the gas-phase dissociation SiMe(OH)2⁻ → SiMe(OH) + OH⁻ by ωB97M-V//ωB97X-D3(BJ) (remark: not checked against measurements) => dissociation energy at 0 K 3.20 eV
gas-phase dissociation Mo(O)Et⁺ (rearranged) → MoEt + O⁺ by ωB97M-V//ωB97X-D3(BJ) (remark: not checked against measurements; a ground state's spin is unsure) => dissociation energy at 0 K 12.80 eV
gas-phase dissociation HNEt2⁺ → CH3CH2NHCH2 + CH3⁺, parent molecule: diethylamine by ωB97M-V//ωB97X-D3(BJ) (remark: not checked against measurements) => dissociation energy at 0 K 5.24 eV
gas-phase dissociation GeCl3(OMe)⁻ → GeCl2(OMe)⁻ + Cl by ωB97M-V//ωB97X-D3(BJ) (remark: not checked against measurements) => dissociation energy at 0 K 1.93 eV
FeCl(CO)⁻(g) → FeCl⁻(g) + CO(g) by ωB97M-V//ωB97X-D3(BJ) (remark: not checked against measurements; spin-contaminated) => dissociation energy at 0 K 1.21 eV
gas-phase unimolecular decomposition of the SiFBr$_2$ cation to SiFBr + Br⁺ by ωB97M-V//ωB97X-D3(BJ) (remark: not checked against measurements) => dissociation energy at 0 K 5.74 eV
gas-phase dissociation GeMe2(tBu)⁻ → GeMe(tBu) + CH3⁻ by ωB97M-V//ωB97X-D3(BJ) (remark: not checked against measurements) => dissociation energy at 0 K 3.38 eV
the gas-phase dissociation SbH2(SH)⁺ → SbH2 + SH⁺ by ωB97M-V//ωB97X-D3(BJ) (remark: not checked against measurements) => dissociation energy at 0 K 3.92 eV
gas-phase dissociation RhCp(CO)(PF3)⁺ → RhCp(CO) + PF3⁺ by ωB97M-V//ωB97X-D3(BJ) (remark: not checked against measurements; a ground state's spin is unsure) => dissociation energy at 0 K 6.33 eV
the gas-phase dissociation Si(nPr)Cl3⁺ → Si(nPr)Cl2⁺ + Cl by ωB97M-V//ωB97X-D3(BJ) (remark: not checked against measurements) => dissociation energy at 0 K 1.71 eV
gas-phase dissociation AlCl(NMe2)2⁻ → Al(NMe2)2 + Cl⁻ by ωB97M-V//ωB97X-D3(BJ) (remark: not checked against measurements) => dissociation energy at 0 K 1.89 eV
the gas-phase dissociation InH3(py)⁺ (in loosely held pieces) → InH3 + pyridine⁺, py: pyridine by ωB97M-V//ωB97X-D3(BJ) (remark: not checked against measurements) => dissociation energy at 0 K 2.49 eV
gas-phase dissociation Ir(allyl)2⁺ → Ir(allyl)⁺ + allyl by ωB97M-V//ωB97X-D3(BJ) (remark: not checked against measurements) => dissociation energy at 0 K 3.83 eV
gas-phase dissociation IrCp(C2Me2)⁺ → Ir(C2Me2)⁺ + Cp, C2Me2: 2-butyne by ωB97M-V//ωB97X-D3(BJ) (remark: not checked against measurements; a ground state's spin is unsure) => dissociation energy at 0 K 4.63 eV
gas-phase dissociation MnMe(CO)4⁺ → MnMe(CO)3⁺ + CO by ωB97M-V//ωB97X-D3(BJ) (remark: not checked against measurements; far from the other functionals; a ground state's spin is unsure) => dissociation energy at 0 K 0.05 eV
gas-phase dissociation YCl3(NHMe2)⁻ → YCl2(NHMe2) + Cl⁻ by ωB97M-V//ωB97X-D3(BJ) (remark: not checked against measurements) => dissociation energy at 0 K 2.58 eV